First-principles data

Within binary-encounter-Bethe (BEB) theory on G0W0 levels//ωB97X-D3(BJ), gaseous ZnEt(OMe) (name: ethyl(methoxo)zinc) (remark: not checked against measurements) is found to have a total ionization cross section at an incident electron energy of 10 eV of 0.0433 Å², a total ionization cross section at an incident electron energy of 12 eV of 0.573 Å², a total ionization cross section at an incident electron energy of 15 eV of 1.79 Å², a total ionization cross section at an incident electron energy of 20 eV of 4.65 Å², a total ionization cross section at an incident electron energy of 30 eV of 8.94 Å² and a total ionization cross section at an incident electron energy of 50 eV of 12.7 Å².
Within rev-vdW-DF2, NH3 on the (111) surface of rhodium precovered with 11.9 fluorine atoms per nm² (1.01 nm² surface supercell) is found to have a net QTAIM charge on the adsorbate of 0.40 e, a work-function difference between the surface with and without the adsorbate of -0.54 eV and a highest harmonic wavenumber of the adsorbate of 3293 cm-1.
The band of the bend of OH bonded to Si (mixed with the Si-O stretch of OH bonded to Si; motion of the slab's own bonds; the higher in wavenumber of 2 such; 2 modes per cell) at the reacting site after the step O-SiMe3* + MoO2Cl2 → O-MoO2Cl* + SiMe3Cl (earlier: SiMe3(NMe2) binds at O-H and loses NMe2 as HNMe2) on α-cristobalite SiO2(101) with 4.9 single silanols per nm² (1.6 nm² cell) was studied in rev-vdW-DF2 (remark: not checked against measurements; the product may have lower forms), where its IR intensity per cell with the field normal to the surface equals 160 km/mol.
Within r2SCAN, an O atom (bonded to 4 In; 3.45 Å from the defect) at an O vacancy (charge +2; the missing O was bonded to 4 In; nearest metals In at 2.1 Å, In at 2.4 Å, In at 2.6 Å, In at 3.1 Å and In at 3.1 Å) in amorphous InZnO_x (In/Zn = 5/1) (remark: not checked against measurements; a learned potential made the glass; without the cell's charged background, about 0.2 eV higher per unit of positive charge; with the core hole its sign may differ) is found to have an O 1s BE shift (initial state only) vs. mean O BE of the defect-free film of -0.14 eV and a change in the atom's initial-state O 1s binding energy on introducing the defect of 0.05 eV.
hydrogen interstitial (H_i) in amorphous In-Sn oxide with In:Sn = 9:1 (average of all samples) was studied in HSE06 (relaxed in HSE06) (remark: a learned potential made the glass; the activation energy is too high, to judge by measurements on In-Ga-Zn oxides), where its migration energy for long-range transport measured from the global-minimum site, charge state +1 equals 1.25 eV.
Within ωB97M-V/C-PCM//B3LYP-D4, Hf-O bond breaking by F⁻(aq) in HfO2 modeled as a Hf(OH)3-OHf(OH)3 cluster (3 additional explicit waters, etchant concentration 1 mol/L, via initial coordination of the entering group to the metal) (remark: this method missed its lab check; the change with temperature is unreliable; the metal has fewer neighbors than in many solids, so may react far more easily than its film; the metal may hold too few waters; ωB97M-V's barriers on metals are below measured ones; forms with a further bridge, which can be much lower, were left out) is found to have a per-bond log10 TST rate (rate in s⁻¹) for 1 M etchant at T = 80 °C of 3.1.
Au incorporated on the Mg sublattice in orthorhombic ordered Mg0.5Zn0.5O [Pmc2_1] (alloy with ordered site occupancies) was studied in r2SCAN (remark: this charge state isn't settled), where its shortest Au–O separation, defect charge +1 equals 2.09 Å and its displacement of Au from the lattice site in charge state +1 equals 0.31 Å.
Within DD-PBE0 on HSE06 geometries, P incorporated on the Si sublattice next to a H interstitial defect in tetragonal HfO4Si [I4_1/amd] (charge -1, spin 1/2, about C1 symmetry, nucleus: O with 1 P at 1.73 Å and 2 Hf at 2.09 to 2.12 Å, 1.73 Å from the atom with the most spin) (remark: this charge is never the stable one) is found to have an a_iso(¹⁷O) of -75.2 MHz, a ¹⁷O anisotropic HFCC A_aniso (A∥ = A_iso + 2A_aniso) of -13.3 MHz and a site spin magnetisation (Voronoi-cell integration) of 0.091 electrons.
An O atom (bonded to 1 Ga and 2 Zn; 3.40 Å from the defect) at interstitial H (charge +1; as a hydroxyl; nearest metals Ga at 2.4 Å, Zn at 2.6 Å, Zn at 2.9 Å, Ga at 3.2 Å and Zn at 3.2 Å) in amorphous GaZnO_x (Ga/Zn = 1/1) was studied in LAK on r²SCAN geometries (remark: such values missed their lab check; a learned potential made the glass; includes a lasting rearrangement of the glass), where its ¹⁷O quadrupolar coupling constant C_Q equals 4.21 MHz.
Within HSE06, Cl incorporated on the O sublattice next to Y incorporated on the Al sublattice in corundum (Al2O3) (charge 0, spin 1/2, about C1 symmetry, nucleus: Al with 6 O at 1.83 to 2.02 Å, 2.89 Å from the atom with the most spin) (remark: this charge is never the stable one; the isotropic part lacks core polarization) is found to have an isotropic ²⁷Al HFCC of 19.5 MHz and a ²⁷Al anisotropic hyperfine constant b (A∥ = a + 2b) of 0.40 MHz.
Within r²SCAN+rVV10, isolated Al(ads) at step B (triangular microfacet) of Ag(111) (remark: this method missed its lab check on metal adatoms; one such structure, met by chance) is found to have an adsorption energy relative to the gas-phase atom after incorporation into or restructuring of the surface of -3.825 eV.
Within optB86b-vdW, a bilayer of ZrSSe (S-Zr-Se from the bottom) on ZrSSe (Se-Zr-S from the bottom) in AcB CaB stacking (sites labeled bottom to top, uppercase for anions and lowercase for cations) (remark: not checked against measurements; sensitive to the choice of valence shells) is found to have a van der Waals gap (distance between facing atomic planes) of 2.996 Å.
The band of the Ga-N stretch of NH2 bonded to Ga (one mode per cell) at the reacting site after the step N-H* + SiMe3(NMe2) → N-SiMe3* + HNMe2 on GaN(10-10), with one NH2 on each top Ga and one H on each top N (1.0 nm² cell) was studied in rev-vdW-DF2 (remark: the product may have lower forms), where its mean bond distance of the stretching bonds equals 1.903 Å.
Within r²SCAN+rVV10, a ferroelectric o-phase (Pca21) HfO2 (001) layer between two grounded W (110) contacts (8 cation planes thick, bcc W strained to fit the film, abrupt single-domain model, polarization counted from cubic fluorite, with 1/2 O removed for each outermost cation at its top interface, polarized toward the top interface, planes counted from the interface that the polarization points away from) (remark: not checked against measurements) is found to have a LDOS at E_F (cation plane 7) of 0.027 per eV per cation and a LDOS at E_F (cation plane 8) of 0.31 per eV per cation.
The etch reaction LaCl3(s) + HBr(g) → LaCl2Br(g) + HCl(g) of bulk crystalline LaCl3 [P63/m] was studied in HSE06-D3(BJ)//r²SCAN+rVV10 (remark: only r2SCAN+rVV10 has a lab check's verdict), where its overall ΔE per removed atom equals 3.58 eV.
Within HSE06 on r²SCAN geometries, a Ga atom (bonded to 4 O; 2.51 Å from the defect) at interstitial H (charge -1; as H on metal; nearest metals Ga at 1.8 Å, In at 1.9 Å, Ga at 2.5 Å, Ga at 2.9 Å and Ga at 3.1 Å) in amorphous In-Ga oxide (In:Ga = 2:1) (remark: such values missed their lab check; a learned potential made the glass; usually not the lowest form at this charge) is found to have a ⁷¹Ga QCC (C_Q) of -10.9 MHz.